DFT results

α-quartz SiO2(0001) with 9.7 geminal silanols per nm², then modified (added HCl: 4.2 per nm²), recoil ejection of H2O from the surface, kick along the outward normal to the group H2O as a whole, which has 1 O-Si bond to the surface and whose O lies 3.30 Å below the highest atom, 1.44 nm² cell at 0 K, one trajectory after a recoil of 7.016 eV | r2SCAN molecular dynamics (remark: may be off, as the trajectory didn't conserve energy well) | rise of the H2O (at 197.91 fs): 3.51 Å | rise of the H2O (at 220.92 fs): 4.01 Å | rise of the H2O (at 241.45 fs): 4.51 Å